Q: What does optB88-vdW give for CsBi2F7 [Cmmm]?
A: The elastic Debye temperature θD is 222.9 K.

Q: What does DFT-PBEsol give for KCu3S2 [P-3m1]?
A: The elastic Debye temperature θD is 209.7 K.

Q: What does SevenNet-0 (machine-learned potential) give for Sn₂GeSi [Pmm2, #25] (remark: doubtful: it relaxed to a cell whose proportions differ from the given one's by over 8%)?
A: The elastic Debye temperature θD is 179.7 K.

Task: estimate the DFT-PBEsol result for intermetallic MgLa₂Zn [Fm3̄m, #225].
Answer: elastic Debye temperature θD 224.3 K